{"formula": "zinc-blende aluminum monophosphide", "sg": "F-43m", "case": "substitutional H impurity at the P site (H_P), charge +2, H relaxed off the site, no free-carrier scattering, 1e20 defects/cm³", "xc": "r2SCAN + T-matrix and Boltzmann transport", "remark": "this method missed its lab check on dopants that give free carriers; the defect's scattering is probably a little low", "LTC at room temperature with the defect modelled solely by changes in interatomic force constants [W m⁻¹ K⁻¹]": 39.3}
{"formula": "rutile tin(IV) oxide", "sg": "P42/mnm", "case": "O vacancy, neutral, averaged over directions", "xc": "r2SCAN + T-matrix and Boltzmann transport", "remark": "this method missed its lab check; a lower structure may have been missed; this charge state may not be the stable one", "κ_lat(300 K) at a defect concentration of 1×10¹⁷ cm⁻³ [W m⁻¹ K⁻¹]": 47.1, "lattice thermal conductivity at room temperature for a defect concentration of 1 × 10¹⁸ cm⁻³ [W m⁻¹ K⁻¹]": 46.6, "lattice heat conductivity for 1 × 10¹⁹ defects per cubic centimeter at room temperature [W m⁻¹ K⁻¹]": 42.6, "phonon thermal conductivity at room temperature and a defect density of 1 × 10²⁰ cm⁻³ [W m⁻¹ K⁻¹]": 28.4, "k_L (300 K, defect conc. 1e21 cm⁻³) [W m⁻¹ K⁻¹]": 11.4}
{"formula": "indium monoarsenide (InAs)", "case": "substitutional Se impurity at the As site (Se_As), charge +1, no free-carrier scattering", "xc": "PBEsol (partly with r2SCAN force constants) + T-matrix and Boltzmann transport", "remark": "the same calculation in r2SCAN missed its lab check on dopants that give free carriers; the defect's scattering is probably a little low; the host's gap nearly or wholly closes in this functional", "κ_lat(300 K) at a defect concentration of 1×10¹⁷ cm⁻³ [W m⁻¹ K⁻¹]": 20.8, "lattice thermal conductivity at room temperature for a defect concentration of 1 × 10¹⁸ cm⁻³ [W m⁻¹ K⁻¹]": 20.8, "lattice heat conductivity for 1 × 10¹⁹ defects per cubic centimeter at room temperature [W m⁻¹ K⁻¹]": 20.4, "phonon thermal conductivity at room temperature and a defect density of 1 × 10²⁰ cm⁻³ [W m⁻¹ K⁻¹]": 18.1, "k_L (300 K, defect conc. 1e21 cm⁻³) [W m⁻¹ K⁻¹]": 11.6}
{"formula": "boron nitride (BN)", "sg": "F-43m", "case": "H interstitial (H_i), charge -1, no free-carrier scattering, 1e20 defects/cm³", "xc": "r2SCAN + T-matrix and Boltzmann transport", "remark": "this method missed its lab check on dopants that give free carriers; the defect's scattering is probably a little low", "phonon thermal conductivity at room temperature including only the defect's force-constant perturbation and not its mass [W m⁻¹ K⁻¹]": 426}
{"formula": "aluminium nitride (AlN)", "case": "substitutional Cr impurity at the Al site (Cr_Al), charge +1, 2 unpaired electrons, no free-carrier scattering, 1e20 defects/cm³, averaged over directions", "xc": "HSE06 (partly with r2SCAN force constants) + T-matrix and Boltzmann transport", "remark": "the same calculation in r2SCAN missed its lab check on dopants that give free carriers; the defect's scattering is probably a little low; leaves out scattering by the defect's spin or reorientation", "lattice thermal conductivity at room temperature with a boundary scattering length of 20 nm [W m⁻¹ K⁻¹]": 31.1, "lattice thermal conductivity at room temperature with a boundary scattering length of 100 nm [W m⁻¹ K⁻¹]": 70.1, "lattice thermal conductivity at room temperature with a boundary scattering length of 1000 nm [W m⁻¹ K⁻¹]": 131}
{"formula": "C", "sg": "Fd-3m", "case": "Pt on C's site, charge +1, 1 unpaired electron, no free-carrier scattering, 1e20 defects/cm³", "xc": "r2SCAN + T-matrix and Boltzmann transport", "remark": "this method missed its lab check on dopants that give free carriers; leaves out scattering by the defect's spin or reorientation; rough, as its electronic state depends on the k-points; the force constants are rough", "lattice thermal conductivity κ_L at room temperature in the mass-only approximation for defect scattering [W m⁻¹ K⁻¹]": 491, "LTC at room temperature with the defect modelled solely by changes in interatomic force constants [W m⁻¹ K⁻¹]": 493}
{"formula": "β-carborundum", "case": "substitutional Y impurity at the Si site (Y_Si), charge -1, no free-carrier scattering, 1e20 defects/cm³", "xc": "PBEsol (partly with r2SCAN force constants) + T-matrix and Boltzmann transport", "remark": "the same calculation in r2SCAN missed its lab check on dopants that give free carriers; the defect's scattering is probably a little low; may not be converged in the phonon mesh; from a small supercell, whose images affect the defect strongly", "lattice thermal conductivity at room temperature with a boundary scattering length of 20 nm [W m⁻¹ K⁻¹]": 29.6, "lattice thermal conductivity at room temperature with a boundary scattering length of 100 nm [W m⁻¹ K⁻¹]": 63.5, "lattice thermal conductivity at room temperature with a boundary scattering length of 1000 nm [W m⁻¹ K⁻¹]": 98.1}
{"formula": "c-boron monoarsenide", "case": "Ta interstitial (Ta_i), charge +1, no free-carrier scattering", "xc": "PBEsol (partly with r2SCAN force constants) + T-matrix and Boltzmann transport", "remark": "the same calculation in r2SCAN missed its lab check on dopants that give free carriers; from a small supercell, whose images affect the defect strongly", "κ_lat(300 K) at a defect concentration of 1×10¹⁷ cm⁻³ [W m⁻¹ K⁻¹]": 1200, "lattice thermal conductivity at room temperature for a defect concentration of 1 × 10¹⁸ cm⁻³ [W m⁻¹ K⁻¹]": 860, "lattice heat conductivity for 1 × 10¹⁹ defects per cubic centimeter at room temperature [W m⁻¹ K⁻¹]": 275, "phonon thermal conductivity at room temperature and a defect density of 1 × 10²⁰ cm⁻³ [W m⁻¹ K⁻¹]": 67.8}
{"formula": "gallium mononitride (GaN)", "case": "substitutional Be impurity at the Ga site (Be_Ga), charge -1, no free-carrier scattering, 1e20 defects/cm³, averaged over directions", "xc": "HSE06 (partly with r2SCAN force constants) + T-matrix and Boltzmann transport", "remark": "the same calculation in r2SCAN missed its lab check on dopants that give free carriers; the defect's scattering is probably a little low", "LTC at room temperature with the defect modelled solely by changes in interatomic force constants [W m⁻¹ K⁻¹]": 173}
{"formula": "ZnInGaO4", "sg": "R3m", "case": "W on Ga's site, ordered model, charge +3, no free-carrier scattering, 1e20 defects/cm³, averaged over directions", "xc": "r2SCAN + T-matrix and Boltzmann transport", "remark": "this method missed its lab check on dopants that give free carriers; the real, disordered material conducts heat much less well", "lattice thermal conductivity κ_L at room temperature in the mass-only approximation for defect scattering [W m⁻¹ K⁻¹]": 21.5}
{"formula": "baddeleyite-type hafnium(IV) oxide", "case": "H interstitial (H_i), charge -1, no free-carrier scattering, 1e20 defects/cm³, averaged over directions", "xc": "HSE06 (partly with r2SCAN force constants) + T-matrix and Boltzmann transport", "remark": "the same calculation in r2SCAN missed its lab check on dopants that give free carriers; the defect's scattering is probably a little low; the host's anharmonic force constants fit less well than usual", "lattice thermal conductivity at room temperature with a boundary scattering length of 20 nm [W m⁻¹ K⁻¹]": 4.89, "lattice thermal conductivity at room temperature with a boundary scattering length of 100 nm [W m⁻¹ K⁻¹]": 7.33, "lattice thermal conductivity at room temperature with a boundary scattering length of 1000 nm [W m⁻¹ K⁻¹]": 10.1}
{"formula": "gallium monophosphide (GaP)", "case": "substitutional C impurity at the P site (C_P), charge -1, no free-carrier scattering, 1e20 defects/cm³", "xc": "HSE06 (partly with r2SCAN force constants) + T-matrix and Boltzmann transport", "remark": "the same calculation in r2SCAN missed its lab check on dopants that give free carriers", "lattice thermal conductivity κ_L at room temperature in the mass-only approximation for defect scattering [W m⁻¹ K⁻¹]": 106}
{"formula": "gallium monoarsenide (GaAs)", "case": "Ni interstitial (Ni_i), neutral, 1e20 defects/cm³", "xc": "r2SCAN + T-matrix and Boltzmann transport", "remark": "this method missed its lab check", "lattice thermal conductivity at room temperature with a boundary scattering length of 20 nm [W m⁻¹ K⁻¹]": 5.41, "lattice thermal conductivity at room temperature with a boundary scattering length of 100 nm [W m⁻¹ K⁻¹]": 10.1, "lattice thermal conductivity at room temperature with a boundary scattering length of 1000 nm [W m⁻¹ K⁻¹]": 17.1}
{"formula": "zinc monoxide (ZnO)", "case": "substitutional vanadium impurity at the Zn site, charge +3, no free-carrier scattering, averaged over directions", "xc": "HSE06 (partly with r2SCAN force constants) + T-matrix and Boltzmann transport", "remark": "the same calculation in r2SCAN missed its lab check on dopants that give free carriers; the defect's scattering is probably a little low", "κ_lat(300 K) at a defect concentration of 1×10¹⁷ cm⁻³ [W m⁻¹ K⁻¹]": 54.0, "lattice thermal conductivity at room temperature for a defect concentration of 1 × 10¹⁸ cm⁻³ [W m⁻¹ K⁻¹]": 53.1, "lattice heat conductivity for 1 × 10¹⁹ defects per cubic centimeter at room temperature [W m⁻¹ K⁻¹]": 46.5, "phonon thermal conductivity at room temperature and a defect density of 1 × 10²⁰ cm⁻³ [W m⁻¹ K⁻¹]": 27.7, "k_L (300 K, defect conc. 1e21 cm⁻³) [W m⁻¹ K⁻¹]": 10.9}
{"formula": "aluminium arsenide (AlAs)", "case": "substitutional Ge impurity at the As site (Ge_As), charge -1, no free-carrier scattering, 1e20 defects/cm³", "xc": "PBEsol (partly with r2SCAN force constants) + T-matrix and Boltzmann transport", "remark": "the same calculation in r2SCAN missed its lab check on dopants that give free carriers; the change in the bonds probably reaches beyond the atoms calculated", "lattice thermal conductivity κ_L at room temperature in the mass-only approximation for defect scattering [W m⁻¹ K⁻¹]": 70.4}
{"formula": "elemental silicon (Si)", "case": "Ni interstitial (Ni_i), neutral, 1e20 defects/cm³", "xc": "PBEsol (partly with r2SCAN force constants) + T-matrix and Boltzmann transport", "remark": "the same calculation in r2SCAN missed its lab check; rough, as an atom is too loosely held to be harmonic", "phonon thermal conductivity at room temperature including only the defect's force-constant perturbation and not its mass [W m⁻¹ K⁻¹]": 94.7}